Computed values

SbSc4Te3 (No. 65)
functional: r2SCAN+rVV10
shear modulus G: 37.0 GPa
Young's modulus: 94.1 GPa
ν: 0.27
density: 5.63 g cm⁻³
K: 68.9 GPa
universal anisotropy index (5G_V/GR + KV/KR − 6): 1.8